1. TiAuAl (space group P6_3/mmc), -1.5% isotropic strain within the (10-10) plane: DFT-r2SCAN calculated band gap 0.00 eV
2. SrRuAl2 (space group Cmcm): DFT-PBEsol density of states within about 0.2 eV of the Fermi level 0.680 states/eV per atom, shear modulus (Hill average) 28.45 GPa, Young's modulus (Hill average) 72.89 GPa, Poisson's ratio (Hill average) 0.281, longitudinal speed of sound in a polycrystal 4.449 km/s, transverse speed of sound in a polycrystal 2.455 km/s
3. CrNi6Al (space group P4/mmm), at the lattice parameters of CrNi6Sn: AM05 (remark: doubtful: a control may not isolate what it is meant to, or may not be quite as described) largest spin moment on one atom 1.559 μB
4. Mg2C3 (space group Pnnm), +2% biaxial strain in the (001) plane, other dimensions held: r²SCANh calculated band gap 2.39 eV
5. NbSe2 (space group P63/mmc): r²SCAN+D3(BJ) lattice constant a 3.470 Å, lattice constant c 25.02 Å, density 6.388 g/cm³, mean distance to the nearest neighbour 2.597 Å [experimental value: a = 3.44, c = 25.24 Å (4H, phase reported at Nb excess x 0.05-0.17); NbSe2 (2H, P63/mmc): density = 6.3 g/cm³]
6. Ti5WRu4 (space group P4/mmm), at 4 GPa: DFT-PBEsol density of states within about 0.2 eV of the Fermi level 0.466 states/eV per atom
7. Cd2SeTe (space group Pmmn): WC density of states within about 0.2 eV of the Fermi level 0.346 states/eV per atom
8. β-SnSe (space group Cmcm), +1.5% biaxial strain in the (001) plane: rVV10 (remark: doubtful) mean electron effective mass 0.10 electron masses